Computed values

Crystal & System & Method & Scandium-oxygen distance in the activated complex (bond being broken) [angstrom] & abs(ν$_{imag}$) at the TS, rigid slab [1/cm] & Transition-state net Bader charge of the adsorbate [e] & ZPVE correction to the forward barrier height [eV] \\
\hline
reaction Sc(CH3C(O)CHC(CH2)O)(acac)* → Sc(acac)* + CH3C(O)CHC(CH2)O* on Al/Sc-terminated Al3Sc(111) & acac: acetylacetonate & rev-vdW-DF2 & 2.99 & 96 & -1.34 & -0.01 \\